According to DFT-HSE06, the (110) surface plane of C1 Hf5 N4 in I4/mmm (9.0-Å-thick slab) (remark: doubtful: it includes the strain energy of another functional's geometry) has a surface energy σ of 1.61 J m-2.
According to DFT-r2SCAN, the (010) surface plane of Cd1 Hg1 Se2 in Cm (6.5-Å-thick slab) has a surface energy σ of 0.30 J m-2.
According to DFT-r2SCAN, the (001) surface of ScVO3 in Pnma (5.0 Å film) has a surface energy σ of 1.65 J m-2.
At the BEEF-vdW level, the (110) surface of BaZrF6 in Cmme (15.8 Å film) (remark: doubtful: it includes the strain energy of another functional's geometry) shows a surface energy σ of 0.26 J m-2.
At the DFT-PBEsol level, the (010) surface of TaRuSi in P21/m (3.7 Å film) shows a surface energy σ of 2.74 J m-2.
According to DFT-PBEsol, the (010) surface of InScN2 in Pmc21 (6.1 Å film) has a surface energy σ of 1.30 J m-2.
At the DFT-HSE06 level, the (110) surface plane of Pd4 Te1 in P-42_1c (11.4-Å-thick slab) (remark: doubtful: it includes the strain energy of another functional's geometry) shows a surface energy σ of 1.11 J m-2.
According to DFT-HSE06, the (110) surface plane of Ag1 Ti2 Zr3 in P4/mmm (6.5-Å-thick slab) (remark: doubtful: it includes the strain energy of another functional's geometry) has a surface energy σ of 1.66 J m-2.
According to DFT-r2SCAN, the (110) surface plane of Ni1 Pt3 in Pmmm (8.8-Å-thick slab) has a surface energy σ of 1.65 J m-2.
According to DFT-HSE06, the (11-20) surface plane of Ag1 Pt1 Ru2 in R3m (8.1-Å-thick slab) (remark: doubtful: it includes the strain energy of another functional's geometry) has a surface energy σ of 2.17 J m-2.
According to BEEF-vdW, the (110) surface of Ti2Ni2GeSi in Pmc21 (9.7 Å film) (remark: doubtful: it includes the strain energy of another functional's geometry) has a surface energy σ of 2.51 J m-2.
According to DFT-r2SCAN, the (010) surface plane of Al5 Ir6 Zr1 in Cmmm (12.5-Å-thick slab) has a surface energy σ of 2.36 J m-2.
According to DFT-r2SCAN, the (101) surface plane of Pt4 Sc5 Sn1 in P4/mmm (12.8-Å-thick slab) has a surface energy σ of 1.58 J m-2.
According to DFT-r2SCAN, the (010) surface plane of Ni1 Sc6 Zn5 in Cmmm (13.9-Å-thick slab) has a surface energy σ of 1.42 J m-2.
At the DFT-HSE06 level, the (11-20) surface plane of Al2 Ir1 La1 in R3m (4.4-Å-thick slab) (remark: doubtful: it includes the strain energy of another functional's geometry) shows a surface energy σ of 1.35 J m-2.
According to MS1, the (0001) surface of hexagonal LaH3O3 in P63/m (9.5 Å film) has a surface energy σ of 0.55 J m-2.